Calculated properties

## In$_{2}$RhGd (001) (Cmcm, #63), In termination above GdRh
r²SCAN results
E$_{surf}$: 1.23 J/m²

## Cu$_{2}$ZnSiSe$_{2}$S$_{2}$ (Pmn2$_{1}$, #31), random solid solution
HSE results
calculated band gap: 2.15 eV

## Pb2ZrTiO6 (I4mm), O vacancy, site 2a at 0 0 0.45
HSE results
remark: further charges may be stable
(2+/0) charge transition level above the VBM: 2.92 eV
(2+/0) charge transition level below the CBM: 0.52 eV

## Sr$_{1.5}$Ba$_{1.5}$V$_{2}$O$_{8}$ (R$\bar{3}$m, #166), random solid solution
r²SCAN results
avg. NN spacing (Sr–O): 2.75 angstrom
avg. NN spacing (Ba–O): 2.83 angstrom